First-principles data

* SbSe [C2/m, no. 12]: r2SCAN+rVV10 stiffness coefficient c46 -5.9 GPa